First-principles data

| crystal | case | functional | remark | result |
|---|---|---|---|---|
| reaction Cu(P(CH3)3)(acac)* → Cu(acac)* + P(CH3)3* on Al-terminated θ-CuAl2(001) precovered with 1.6 acac per nm² | 1.83 nm² cell, acac: acetylacetonate | RPBE//rev-vdW-DF2 | the surface itself rearranges; an adsorbed state may be short-lived; it may split as it lands; the saddle has no imaginary mode on a rigid slab | transition-state energy relative to the adsorbed reactant 0.96 eV |
| amorphous phase of In-Ga-Zn-O with 3:1:1 cation stoichiometry | Zn atom (bonded to 4 O; 3.46 Å from the defect) at an O vacancy holding one H (charge -1; as H on metal; the missing O was bonded to 2 In and 1 Ga; nearest metals In at 2.0 Å, Ga at 2.2 Å, In at 2.3 Å, In at 3.4 Å and Ga at 3.6 Å) | r2SCAN | not checked against measurements; a learned potential made the glass; metals trap two of the electrons, and in HSE06 such forms are almost never as stable as charge +1; without the cell's charged background, about 0.2 eV higher per unit of positive charge; with the core hole its sign may differ | initial-state Zn 1s core-level binding energy shift relative to the Zn average in the defect-free film 0.36 eV; defect-induced initial-state shift in the Zn 1s binding energy of the same atom 0.04 eV |